PET-OMat-S (machine-learned potential) run on CsCl-type RhIn in Pm-3m (remark: without LO-TO splitting) finished: ω_max(Γ) = 164 1/cm
PET-MAD-S 1.6 (machine-learned potential) run on NbSiP in P4/nmm finished: B0 = 153 GPa
DFT-HSE06 run on ordered Ga0.8Al0.2P0.4As0.6 in R3m, No. 160, under biaxial strain of -1.5% in the (0001) plane finished: unit cell dimension a = 3.897 angstrom, cell parameter along the c axis = 48.81 angstrom, volumetric mass density = 4.598 g/cc, average nearest-neighbor distance = 2.389 angstrom, minimum first-shell coordination distance d_min of P = 2.364 angstrom, distance from phosphorus to the furthest atom in its first coordination sphere = 2.379 angstrom
PET-OMAD-S (machine-learned potential) run on Al2AsCuSe2 in I-4m2, No. 119 (remark: without LO-TO splitting) finished: ω_max(Γ) = 386 1/cm
DFT-HSE06 run on PbMgSnS3 in Imm2 finished: mean atomic volume = 23 Å3/atom
DFT-PBEsol run on ordered CsMgP0.5Sb0.5 in P4mm, No. 99 finished: formation energy from the elements = -0.6 eV/atom
DFT-r2SCAN run on C5Ti4 in I4/m, No. 87 finished: unit cell dimension a = 6.912 angstrom, cell parameter along the c axis = 4.217 angstrom, volumetric mass density = 4.146 g/cc, average nearest-neighbor distance = 2.106 angstrom
PET-OMAD-S (machine-learned potential) run on Ag2MgS2Se2Si in Pc, No. 7 finished: transverse sound velocity vt of the polycrystalline aggregate = 1.850 km/s, elastic-constant Debye temperature TD = 219.5 K
DFT-r2SCAN run on HfO6Sn2 in P-31m, No. 162, +1.2% uniaxial deformation along [0001] (remark: without LO-TO splitting) finished: ω_max(Γ) = 721 1/cm
DFT-r2SCAN run on zinc-blende ZnS, under biaxial strain of +1% in the (111) plane finished: energy difference ΔE with respect to the unstrained lattice = 1.749 meV per atom, mean biaxial stress (tension positive) = 1.542 GPa
DFT-r2SCAN run on AlCo2Ge2 in P-3m1, No. 164 finished: volumetric mass density = 7.281 g/cc, average nearest-neighbor distance = 2.375 angstrom, unit cell dimension a = 4.022 angstrom, cell parameter along the c axis = 4.722 angstrom, mean Ge-site bond distance (CN = 11) = 2.630 angstrom
DFT (LDA) run on Bi2OSe2 in C2/m finished: mean atomic volume = 24 Å3/atom
r2SCAN+rVV10 run on Hf3SSe5 in P3m1, No. 156 finished: formation energy from the elements = -1.6 eV/atom
r2SCAN+SOC run on Al3InLa in I4mm, No. 107 finished: DOS near EF (about ±0.2 eV) = 0.502 states/eV per atom
r2SCAN+D3(BJ)-ATM run on BaBiO6Sb in P312, No. 149, in the BaBiAsO6 lattice finished: εs = 10
DFT-r2SCAN run on C3TiZr2 in I4/mmm, No. 139 finished: ρ(300 K) = 29 micro-ohm cm
DFT-HSE06 run on CaTi2Pt2 in I4/mmm (remark: without LO-TO splitting) finished: ω_max(Γ) = 305 1/cm
DFT-HSE06 run on MnSnZn in P4/nmm, No. 129 (remark: not the ground state) finished: elastic tensor component C13 = 33.94 GPa, elastic tensor component C33 = 146.5 GPa, elastic tensor component C44 = 24.51 GPa, largest local magnetic moment (spin contribution) = 4.269 Bohr magnetons, ν (Hill average) = 0.266, longitudinal sound velocity vl (polycrystalline) = 3.897 km/s
DFT-r2SCAN run on InNiSc2 in P4/mmm, No. 123 finished: lowest q = 0 optical phonon frequency ν_opt (minus sign if imaginary) = 101.4 1/cm
DFT-HSE06 run on ordered SrAuGe0.5Si0.5 in P4mm, No. 99 finished: computed E_gap = 0.0 eV
DFT-PBEsol run on SSeTeZn3 in Imm2, No. 44 finished: directionally averaged hole effective mass (harmonic mean) = 0.232 m_e, Hill shear modulus = 28.13 GPa, polycrystalline Young's modulus (Hill) = 73.45 GPa, ν (Hill average) = 0.305, longitudinal sound velocity vl (polycrystalline) = 4.380 km/s
DFT-r2SCAN run on CsZnBiF6 in P312 finished: lowest q = 0 optical phonon frequency ν_opt (minus sign if imaginary) = -57.48 1/cm, mean clamped-ion dielectric constant = 2.208, orientationally averaged refractive index in the long-wavelength limit = 1.486, extraordinary minus ordinary refractive index = -0.081
DFT-HSE06 run on GeSi3Sn2 in I-4m2, No. 119, +3% biaxial strain parallel to (001), zero out-of-plane strain finished: computed Eg^dir = 0.522 eV
PET-OMat-S (machine-learned potential) run on CoPtW in Imm2, No. 44, +2% uniaxial deformation along [010] finished: lowest q = 0 optical phonon frequency ν_opt (minus sign if imaginary) = 109.2 1/cm
DFT-PBEsol run on B2FeO4 in C2/c, No. 15 (remark: not the ground state) finished: largest local magnetic moment (spin contribution) = 3.509 Bohr magnetons
MACE-MPA-0 (machine-learned potential) run on BaGeNi in P4/nmm, No. 129 (remark: without LO-TO splitting) finished: ω_max(Γ) = 199 1/cm
DFT-PBEsol run on magnesium metagermanate ilmenite finished: lowest q = 0 optical phonon frequency ν_opt (minus sign if imaginary) = 197.1 1/cm
PET-MAD-S 1.6 (machine-learned potential) run on MgYPt2 in Fm-3m finished: lowest q = 0 optical phonon frequency ν_opt (minus sign if imaginary) = 62.47 1/cm
M05 run on BiP3 in R3, No. 146 finished: computed Eg^dir = 1.844 eV
optB88-vdW run on MgSnO3 in P21/m, -3% biaxial strain in the (001) plane finished: mean atomic volume = 13 Å3/atom
DFT-r2SCAN run on CoMn2Zn in P4mm, No. 99, under biaxial strain of +0.75% in the (100) plane finished: mean atomic volume = 14 Å3/atom
DFT-PBEsol run on Al2IrMoRu2 in I4mm, No. 107 finished: B0 = 258 GPa